Computed values

At the TPSS level, PdYAs (P6$_3$mc, #186) shows a formation energy from the elements of -1.19 eV per atom.